Simulation summary

With DD-RSH-CAM, we obtain for Al on Ge's site in rutile GeO2 [P42/mnm] (remark: a lower state may be missing; this method missed its lab check on levels) a free-to-bound emission linewidth at 300 K (electron capture in charge state 0) of 0.81 eV.

With HSE06, we obtain for interstitial Ni in zinc-blende InP [F-43m] (remark: a lower state may be missing; this method missed its lab check on levels) a full width at half maximum of the emission band at 300 K for hole capture at charge 0 of 0.27 eV.